r2SCAN + SOC predicts that CrPd<sub>6</sub>Bi in P4/mmm, No. 123 has a local orbital moment on Cr for spin quantisation along the c axis of 0.038 μ_B, a local orbital moment on Bi for spin quantisation along the c axis of 0.004 μ_B, a μ<sub>orb</sub> of Cr (spins ∥ [110]) of 0.033 μ_B and a μ<sub>orb</sub> of Bi (spins ∥ [110]) of 0.004 μ_B.

r2SCAN+rVV10 shifted to the HSE06 gap predicts that BaP2 in C2/m has an optical absorption edge at 10 μm⁻¹ (direct transitions only) of 1.22 eV and a direct absorption coefficient at 589 nm of 17 per μm.

DD-RSH-CAM predicts that H in an interstitial position in chalcopyrite BeSnAs<sub>2</sub> in I-42d, No. 122 has a (+/−) CTL above the VBM of 0.86 eV and a (+/−) CTL below the CBM of 0.47 eV.

r2SCAN gives CaGaF<sub>6</sub> in Fm-3m, No. 225 a spin-wave stiffness of 404 meV Å² and an exchange stiffness coefficient of 1.2 pJ/m.

r2SCAN gives a defect pair of a P atom occupying a Ge lattice site and a F atom occupying an O lattice site in alpha-quartz GeO<sub>2</sub> a metastable (2+/+) CTL above the VBM of 3.36 eV.

r2SCAN predicts that the 197Au Mössbauer spectrum of MgAu2Zn2Ga2 in C2/m has a QS(Au) of 1.02 mm/s, an electric field gradient V<sub>zz</sub> at Au of 9.60 ×10²¹ V/m² and an asymmetry parameter of the electric field gradient at Au of 0.01.

r2SCAN + SOC gives GeNb<sub>2</sub>O<sub>6</sub> in Cc, No. 9 a σ/τ at zero doping and T = 900 K of 2.9e-05 ×10¹⁸ per Ω m s.

r2SCAN gives Au-197 Moessbauer spectrometry of PdAuZn<sub>4</sub> in C2/m, No. 12 a QS(Au) of 1.37 mm/s, an electric field gradient V<sub>zz</sub> at Au of 12.9 ×10²¹ V/m² and an asymmetry parameter of the electric field gradient at Au of 0.17.

r2SCAN predicts that Ir-193 Moessbauer spectrometry of YCrIrO<sub>6</sub> in P-31c, No. 163 has a QS(Ir) of 0.93 mm/s, an electric field gradient V<sub>zz</sub> at Ir of 6.04 ×10²¹ V/m² and an asymmetry parameter of the electric field gradient at Ir of 0.00.

r2SCAN gives SrIrB in Cmce an electric field gradient V<sub>zz</sub> at Ir of -56.2 ×10²¹ V/m² and an asymmetry parameter of the electric field gradient at Ir of 0.21.

r2SCAN+rVV10 with HSE06 band edges gives a Mn atom occupying an In lattice site in InAs (at the chemical potential limit most favorable to the defect) a formation energy (E<sub>F</sub> = E<sub>g</sub>/2) of 0.99 eV.

r2SCAN with HSE06's shift predicts that amorphous Sb<sub>0.33</sub>Te<sub>0.35</sub>Se<sub>0.32</sub> (remark: a learned potential made the glass; this method missed its lab check) has a n(1550 nm) of 3.950.

r2SCAN predicts that K<sub>2</sub>HgCl<sub>2</sub>F<sub>2</sub> in Pbam, No. 55 has an electric field gradient V<sub>zz</sub> at Hg of -1.88 ×10²¹ V/m² and an asymmetry parameter of the electric field gradient at Hg of 0.10.

HSE06 with a spin-orbit shift gives monolayer BiITe stacked on monolayer ZrSSe a theoretical energy gap of ZrSSe of 1.376 eV and a theoretical energy gap of BiITe of 0.974 eV.

r2SCAN predicts that Au-197 Moessbauer spectrometry of PtAu<sub>2</sub>Zn<sub>6</sub> in Fmmm, No. 69 has a QS(Au) of -1.58 mm/s, an electric field gradient V<sub>zz</sub> at Au of -14.9 ×10²¹ V/m² and an asymmetry parameter of the electric field gradient at Au of 0.14.

HSE06 predicts that an O atom occupying a Bi lattice site in antiperovskite Ca<sub>3</sub>BiN in Pm-3m, No. 221 has a (+/0) CTL above the VBM of 0.57 eV and a (+/0) CTL below the CBM of 0.48 eV.

r2SCAN+rVV10 gives Ba<sub>2</sub>HgPuS<sub>5</sub> in Cc, No. 9 a magnetic moment on the plutonium atom of 4.00 μ_B.

r2SCAN gives amorphous Co<sub>0.7</sub>Hf<sub>0.15</sub>Si<sub>0.15</sub> (remark: a learned potential made the glass; the density missed its lab check) a mean coordination by solid-angle shells of 12.285 and a mean bond length by solid-angle shells of 2.596 Å.

r2SCAN gives amorphous Zr<sub>0.52</sub>Cu<sub>0.48</sub> (remark: a learned potential made the glass; the density missed its lab check) a mean coordination by solid-angle shells of 12.090 and a mean bond length by solid-angle shells of 2.916 Å.

r2SCAN + SOC gives Mn<sub>3</sub>CrSe<sub>6</sub> in R-3, No. 148 a local orbital moment on Cr for spin quantisation along the c axis of -0.010 μ_B, a local orbital moment on Se for spin quantisation along the c axis of 0.016 μ_B, a Cr orbital moment for magnetization along the a axis of -0.001 μ_B and a Se orbital moment for magnetization along the a axis of 0.017 μ_B.

r2SCAN + SOC gives V<sub>3</sub>Rh<sub>2</sub>Pt in P4/mmm, No. 123 a magnetocrystalline anisotropy energy per unit volume of 0.34 MJ/m³ and a magnetic anisotropy energy (MAE) of 0.087 meV per magnetic atom.

r2SCAN gives Ca<sub>2</sub>HgOsO<sub>6</sub> in R3, No. 146 a modulus of the osmium nuclear quadrupole coupling e²Qq/h of 452 MHz and a highest nuclear quadrupole resonance frequency of osmium of 244 MHz.

r2SCAN + SOC predicts that electrons in β-InSe in P63/mmc has an absolute Seebeck coefficient S(T = 600 K) at doping level N = 1e+20 cm⁻³ of -53 uV/K.

r2SCAN+rVV10 gives R32 Ni3S2(10-11) on Pm-3m KMgH3(100) an interface dipole Δ of 1.39 eV.

HSE06 + SOC gives an Al<sub>0.4375</sub>Ga<sub>0.5625</sub>As<sub>0.75</sub>P<sub>0.25</sub>/In<sub>x</sub>Al<sub>1−x</sub>P (x = 0.4375) heterostructure, strained to GaAs (001) a conduction band offset (In<sub>0.4375</sub>Al<sub>0.5625</sub>P relative to Al<sub>0.4375</sub>Ga<sub>0.5625</sub>As<sub>0.75</sub>P<sub>0.25</sub>) of -0.126 eV.

r2SCAN+rVV10 with HSE06 band edges gives the CuS(0001)/Hf<sub>2</sub>N<sub>2</sub>S(0001) contact (remark: this method failed a lab check: a barrier's change between two metals on one substrate) a Φ<sub>Bn</sub> of 0.31 eV and a Φ<sub>Bp</sub> of 1.44 eV.

r2SCAN gives GaSnS2 in I4/mcm a light transmittance τ<sub>v</sub> of a 10 nm layer of 67 %.

r2SCAN gives Sr<sub>3</sub>Rh<sub>2</sub>Au<sub>2</sub>Ge<sub>4</sub> in Immm, No. 71 an electric field gradient V<sub>zz</sub> at Au of 39.9 ×10²¹ V/m², an asymmetry parameter of the electric field gradient at Au of 0.10, a modulus of the gold nuclear quadrupole coupling e²Qq/h of 528 MHz and a highest nuclear quadrupole resonance frequency of gold of 264 MHz.

r2SCAN with HSE06 band edges predicts that a Ru atom occupying a Ti lattice site in rhombohedral BaTiO<sub>3</sub> (remark: further charges may be stable) has a (4+/3+) CTL above the VBM of 0.54 eV and a (3+/2+) CTL above the VBM of 0.78 eV.

r2SCAN gives Au-197 Moessbauer spectrometry of Cu3Au-type PdAu<sub>3</sub> a QS(Au) of 0.33 mm/s, an electric field gradient V<sub>zz</sub> at Au of 3.10 ×10²¹ V/m² and an asymmetry parameter of the electric field gradient at Au of 0.00.

r2SCAN + SOC gives YMn3Ge2 in P63/mmc a local orbital moment on Y for spin quantisation along the c axis of -0.007 μ_B and an Y orbital moment for magnetization along the a axis of -0.004 μ_B.

r2SCAN + SOC gives WMoSe3S in P-6m2 (remark: The undoped crystal's own electrons and holes change the coefficient by 10 μV/K or more up to 10¹⁸ per cm³ at 600 K and up to 10¹⁹ at 900 K, and the second set's often at heavier doping and lower temperature too. Those values, of which some even have their sign reversed, hang on the gap, and on giving electrons and holes the same relaxation time. r2SCAN usually makes a gap too narrow. HSE06 gives these bands a gap of 0.79 eV) an intrinsic electrical conductivity in the c direction divided by the relaxation time at room temperature of 5.3e-07 ×10¹⁸ per Ω m s and an intrinsic electrical conductivity in the c direction divided by the relaxation time at 600 K of 0.00057 ×10¹⁸ per Ω m s.